First-principles data

- Mn3Sb2O4Br4 (Cmce): r2SCAN+U+rVV10 avg. Bader charge (Mn) 1.45 e, avg. Bader charge (Sb) 1.92 e, avg. Bader charge (O) -1.34 e, avg. Bader charge (Br) -0.71 e
- AuIrS2 (R-3m): r²SCAN band gap pressure coefficient 7.2 meV/GPa, calculated hydrostatic deformation potential of the gap (dE_g/dlnV) -0.89 eV, calculated derivative of the smallest direct gap with respect to ln V 0.06 eV, bulk modulus 123 GPa